1. Sr2Ca2Cu3GaO9 in Ima2: DFT-r2SCAN shortest Ga–O bond length 1.84 Å, shortest Cu–O bond length 1.90 Å, shortest Ca–O bond length 2.39 Å, shortest Sr–O bond length 2.45 Å